- free-standing (100) slab of antipolar orthorhombic (Pbca) Hf₀.₅Zr₀.₅O₂ with 6 cation layers, hkl relative to a 10.0 Å × 5.2 Å × 5.1 Å cell, alternating Hf and Zr cation planes, each surface covered with 2 H₂O per 27 Å² cell: r2SCAN+rVV10 (remark: not checked against measurements; sensitive to the arrangement of H; the k-mesh can miss a band edge) electron affinity measured from the bulk EC to the mean of the two surface vacuum levels 2.87 eV
- free-standing (011) slab of antipolar orthorhombic (Pbca) HfO₂ with 5 cation layers, indices defined for lattice constants 10.0, 5.2, 5.0 Å, nothing adsorbed: r2SCAN+rVV10 (remark: not checked against measurements; it may have no barrier to the lower form; only metastable; the k-mesh can miss a band edge) electron affinity measured from the bulk EC to the mean of the two surface vacuum levels 2.17 eV
- isolated slab with 8 metal-atom layers built from bulk ferroelectric Pca21 ZrO₂ in the (101) orientation, c as the polar axis, uptake of 5 H₂O per surface in a 37 Å² cell: r2SCAN+rVV10 (remark: not checked against measurements; it may have no barrier to the lower form; some molecules are loosely bound and turn easily; sensitive to the arrangement of H; only metastable; the k-mesh can miss a band edge) χ (bulk CBM, P⁺ surface) 0.22 eV, electron affinity from the bulk CBM at the negative polar surface 3.80 eV